Calculated properties

2H-WTe₂, Pt at the W position, 1 in 8 by GGA-PBEsol -> calculated ε(lowest unoccupied) − ε(highest occupied) 0.000 eV
Hf2TiS5Se, Sb substituting for Hf (next to 6 S) in a sheet, 25% Sb by HSE -> calculated ε(lowest unoccupied) − ε(highest occupied) 0.000 eV
monoclinic PbCd₃S₃Se in Cm, #8, neutral vacant Pb site (next to 2 S and 2 Se), 32-atom cell by HSE -> calculated ε(lowest unoccupied) − ε(highest occupied) 0.062 eV, maximum spin magnetic moment on a single atom 0.000 μB
InGa5P6 in Pmm2, neutral P-on-Ga antisite (site 3 of 3), 24-atom cell by r2SCAN0 -> calculated ε(lowest unoccupied) − ε(highest occupied) 0.729 eV, total spin magnetic moment of the cell 0.000 μB, maximum spin magnetic moment on a single atom 0.000 μB